DFT results

We ran B3LYP-D4/C-PCM on the first intermediate in the aqueous cleavage of the Si-O bond of SiF3-OGe(OH)3 (a cluster model of SiGe's oxide) by acid hydrolysis with H3O⁺ (3 further explicit waters, etchant at 1 mol/L, associative path; at this point: adduct) and found that its internuclear distance of the scissile Si–O bond to the leaving group is 1.633 angstrom.